DFT results

| Crystal | Space group | System | Theory | Remark | Result | experiment |
|---|---|---|---|---|---|---|
| YSc2InN4 | I-4m2 | - | RPBE | - | theoretical minimum direct band gap 0.767 eV | - |
| cubic spinel Ge3N4 | - | - | vdW-DF-C09 | - | electron effective mass m* 0.40 m₀ | - |
| ordered ZnS0.5Se0.5 | P3m1 | S-site As, doped at 1 in 9, biaxially strained by +1% in the (0001) plane | HSE06 | - | theoretical widest gap in the density of states around EF 1.934 eV; theoretical ε(lowest unoccupied) − ε(highest occupied) 0.330 eV; maximum site-projected spin moment 0.219 μ_B | - |
| PbBi2TiO6 | R3 | neutral Bi vacancy defect (site 2 of 2), 30-atom host supercell | PBEsol | - | mean radial shift ⟨Δr⟩ of the defect's first neighbours (negative if inward) 0.282 Å; greatest distance moved by any host atom 0.461 Å | - |
| 15R-SiC | R3m | - | PBE | - | theoretical widest gap in the density of states around EF 1.966 eV; theoretical ε(lowest unoccupied) − ε(highest occupied) 1.966 eV | band gap = 2.9 eV (15R, indirect) |
| ZrSnSe4 | P2/m | - | PBE+D3(BJ) | - | cell volume per atom 25.2 A^3/atom | - |
| Ta3Nb3CN5 | P4mm | N-site Se (site 4 of 5), 5% Se doping | PBEsol | - | DOS near EF (about ±0.4 eV) 0.351 states/eV per atom | - |
| Cu4Al3 | C2/m | - | r2SCAN | - | theoretical Eg 0.00 eV | Cu4Al3 (monoclinic): band gap = 0 eV (metallic, no gap) |
| TaMoS2Te2 | P-6m2 | I substituting for Te, 1 in 8 | PBE | doubtful: it includes the strain energy of another functional's geometry | substitution energy E_sub -0.31 eV | - |
| WMoGe2Si2 | P4mm | (110) surface, 4.6 Å film | PBE | - | surface energy σ 1.81 J/m² | - |
| wurtzite InN | P63mc | neutral In vacancy, 36-atom cell | PBEsol | - | total spin magnetic moment of the cell 2.923 μ_B; maximum site-projected spin moment 0.450 μ_B | - |
| ScInAl2O6 | R3 | - | PBE0 | doubtful: it includes the strain energy of another functional's geometry | ΔE_mix vs. R3c InAlO3 and R3c ScAlO3 3.408 meV per atom | - |
| InP | Imm2 | under -1.2% of biaxial strain in the (110) plane | PBE | - | lattice constant a 4.155 Å; length of lattice vector b 4.254 Å; cell length c 5.876 Å | - |
| Cs2CaZnBr6 | Fm-3m | - | PBE+D3 | - | cell volume per atom 34.0 A^3/atom | - |
| ordered Ge0.25Si0.75 | R-3 | neutral Ge vacancy defect, supercell of 32 atoms, under germanium-rich conditions | PET-OMat-S (machine-learned potential) | - | ΔEf 1.77 eV | - |
| GaAlO3(11-20) slab | R-3 | slab thickness = 7.4 Å | PBE0@PBE | - | electron affinity (EA) 4.10 eV | - |